Computed values

| formula | system | functional | remark | result |
|---|---|---|---|---|
| amorphous SiO2 with 1.4 free OH per nm² | etch step (*O)3Si(OH) + HF(g) + H2O(g) → (*O)2SiF(OH) + *OH + H2O(g) (HF breaking the Si-O back bond, with H2O as the proton's relay), at the Si that starts bonded to O at 1.62, O at 1.63, O at 1.65 and O at 1.66 Å, whose 1.66 Å bond breaks, 1.45 nm² cell | HSE06-D3(BJ)//r2SCAN+rVV10 with a ωB97M-V cluster correction | r2SCAN+rVV10 missed its lab check on barriers; one patch of a glass that a learned potential made; one site of one small amorphous model; other bonds change too; the surface is metastable, as it has a lower form | overall barrier (largest rise from any state to a later one, desorption included) 0.67 eV |
| the reaction HCOOH* → HCO* + OH* on Mo(321) precovered with 2.4 (Cp) per nm² | 1.67 nm² cell | rev-vdW-DF2 | not checked against measurements; the layer rearranges into a lower form than its reference; the layer has a lower arrangement that the search missed | reaction energy (each species adsorbed separately) -1.60 eV |
| wurtzite ZnO | N replacing O complexed with S replacing O, charge +2, spin 1/2, about C1 symmetry, nucleus: Zn with 3 O at 1.95 to 1.97 Å and 1 N at 2.05 Å, 2.05 Å from the atom with the most spin | DD-PBE0 on HSE06 geometries | - | quadrupole coupling eQVzz/h of ⁶⁷Zn 15.0 MHz; net spin on the atom (in its Voronoi cell) 0.005 electrons |
| amorphous Hf2Si2O5N2 | reaction Hf-O + NH3 → Hf-NH2 + H-O of one molecule with one Hf-O bond, at one 1.89 Å bond picked as typical, with the attacked Hf bonded to 3 O and 2 N, and the leaving O to 1 Si and 1 Hf at an angle of 157° to the bond | rev-vdW-DF2 on r2SCAN+rVV10 geometries | not checked against measurements; a learned potential made the glass; the search is unsure in glasses with a metal | energy of the molecule beside the bond before it reacts (relative to the free gas and the empty glass) -0.51 eV |
| hydroxylated monoclinic (-111) HfO2 with surface densities of 2.3 × 10¹⁴ cm⁻² terminal OH, 2.3 × 10¹⁴ cm⁻² bridging OH and 2.3 × 10¹⁴ cm⁻² H2O | surface Hf atom (bonded to 6 O, and to N of the adsorbate; 1.9 Å below the adsorbate-free surface's top heavy atom) beside intact adsorbed Hf(NEtMe)4, areal coverage of 0.76 per square nanometer | r2SCAN+rVV10 | at best metastable, as a reacted form is lower; a bond of the surface opens | shortest bond length Hf-O 2.05 Å; longest bond length Hf-O 2.21 Å; bond length Hf-N (to the adsorbate) 2.48 Å |
| an O vacancy with added H and OH near the interface of SiO2 on Si(001) (model 3) | 5.6 Å into the amorphous SiO2 from interface 1 | DFT (r2SCAN) | one site in one model; a lower structure may be missing; not checked against measurements | passivation reaction energy (negative if exothermic) exchanging atoms with H2 molecules and O2 molecules (Fermi level at mid-gap of Si) -4.84 eV; passivation reaction energy (negative if exothermic) from H2O (Fermi level at mid-gap of Si) -2.36 eV |
| indium zinc oxide (amorphous, 1 In per 5 Zn) | O atom (bonded to 4 Zn; 3.19 Å from the defect) at an O vacancy (charge +2; the missing O was bonded to 4 Zn; nearest metals Zn at 1.9 Å, Zn at 2.2 Å, Zn at 2.5 Å, Zn at 2.5 Å and Zn at 3.3 Å) | LAK on r2SCAN geometries | such values missed their lab check; a learned potential made the glass | quadrupole coupling C_Q of ¹⁷O -1.98 MHz |
| Ta(CH3)3Cl2* → Ta(CH3)3Cl* + Cl* on Al-terminated Al3Ta(110) with 7.2 Cl nm⁻² preadsorbed | slab cell with a surface area of 1.4 nm² | harmonic transition-state theory on optB88-vdW//rev-vdW-DF2 | the same calculation in rev-vdW-DF2 missed its lab check on clean surfaces' barriers; the layer has a lower arrangement that the search missed; the barrier may be far too high, as the path may not begin at the reactant's lowest pose; the surface itself rearranges; counts from the reactant's rearranged layer; may include a further rebuilding of the surface; only an estimate, as no saddle converged; may be too fast, as any rise to the separated fragments isn't counted | log10 of the reaction probability per collision from the gas (300 °C, if the layer doesn't block it) -11.6 |
| gallium zinc oxide (amorphous, 5 Ga per 1 Zn) | O atom (of a hydroxyl; neighbours Ga at 1.87 Å (which has 4 O), Ga at 1.91 Å (4 O); H at 1.009 Å; 1.01 Å from the defect) at interstitial H (charge +1; as a hydroxyl; nearest metals Ga at 2.4 Å, Ga at 2.5 Å, Ga at 2.5 Å, Zn at 3.0 Å and Ga at 3.1 Å) | LAK with a full core hole on r2SCAN geometries | such values missed their lab check; a learned potential made the glass | shift of the onset of the O K-edge absorption (relative to the same atom without the defect) 2.41 eV; shift of the centroid of the O K-edge absorption (relative to the same atom without the defect) 1.20 eV |
| decomposition of surface-bound N2O to surface-bound N2 and O on Ir(111) with 2.9 coadsorbed CH2CHCH2 per nm² | slab cell with a surface area of 1.03 nm² | optB88-vdW//rev-vdW-DF2 | not checked against measurements | reaction energy (each species adsorbed separately) -1.94 eV |
| zinc-blende GaAs | C replacing As complexed with a Ga antisite on the As site, charge 0, spin 1/2, about Cs symmetry, nucleus: As with 4 Ga at 2.46 to 2.48 Å, 3.79 Å from the atom with the most spin, mean of 2 alike | r2SCAN on HSE06 geometries | probably depends on the cell's size; the isotropic part lacks core polarization; in a test radical the isotropic part was over 25% off the all-electron value | isotropic ⁷⁵As hyperfine coupling a 26.0 MHz; axial ⁷⁵As hyperfine coupling b (A∥ = a + 2b) 10.8 MHz |
| Ga-substitutional As in freestanding ML GaSe | - | hybrid DFT (HSE06) | an unsure charge correction; a charge is only barely stable; such values missed their lab check | transition level above valence band (-1/-2) 2.77 eV; transition level below conduction band (-1/-2) 0.07 eV; transition level relative to the vacuum level (-1/-2) -3.54 eV |